{"compound": "a-In–Ga–Zn–O with cation ratio In:Ga:Zn = 3:2:1", "system": "O atom (bonded to 2 In and 1 Ga; 3.87 Å from the defect) at an O vacancy (charge 0; the missing O was bonded to 1 In and 2 Ga; nearest metals Ga at 1.5 Å, In at 1.9 Å, Ga at 2.2 Å, Ga at 3.4 Å and Ga at 3.5 Å)", "method": "LAK on r2SCAN geometries", "remark": "such values missed their lab check; a learned potential made the glass", "nuclear quadrupole coupling constant C_Q of ¹⁷O [MHz]": 3.41}
{"compound": "elementary step CHCHCC* → CCHCC* + H* at the Al/Ru-terminated (110) surface of RuAl", "method": "harmonic transition-state theory on optB88-vdW//rev-vdW-DF2", "remark": "the same calculation in rev-vdW-DF2 missed its lab check on barriers", "200 °C forward rate constant, log10(k/s⁻¹)": 5.7, "300 °C forward rate constant, log10(k/s⁻¹)": 7.0, "400 °C forward rate constant, log10(k/s⁻¹)": 8.0, "base-10 logarithm of the per-site reverse rate constant in s⁻¹ at 300 °C and unit coverages": 6.9}
{"compound": "zinc-blende GaSb", "space_group": "F-43m", "system": "complex of Si replacing Sb and a Sb vacancy, defect charge 0, C1 point symmetry", "method": "r2SCAN", "Si–Ga separation averaged over 4 neighbours of the defect's silicon atom (64-site supercell, single-k-point sampling) [Å]": 2.425, "total spin magnetic moment [Bohr magnetons]": 0}
{"compound": "otherwise passivated Si(001)-(2×1):H surface", "system": "reaction GeH3SiH3(g) → GeH2SiH3* + H* (dissociative adsorption) at the two atoms of one dimer (bare Si and bare Si), in-plane supercell area of 2.36 nm²", "method": "rev-vdW-DF2//r2SCAN+rVV10", "remark": "r2SCAN+rVV10 missed its lab check on barriers", "energy barrier relative to the adsorbed reactants [eV]": 0.23, "energy of the activated complex with the isolated reactants taken as zero [eV]": -0.27, "reverse barrier [eV]": 2.22, "overall barrier height, max(Ej − Ei) over all states i and later states j [eV]": 0.23}